DFT results

DFT-PBEsol gives a single rhodium adatom on rhodium (111) with magnesium on a quarter of the top-layer lattice sites (remark: the added element's arrangement is assumed) a distance to the nearest Rh atom (at the easiest hop's saddle) of 2.32 Å, a height above the clean surface's outermost atom (at the easiest hop's saddle) of 1.57 Å, a Bader charge (at the easiest hop's saddle) of -0.33 e and a magnitude of its Hirshfeld spin moment (at the easiest hop's saddle) of 0.00 μB.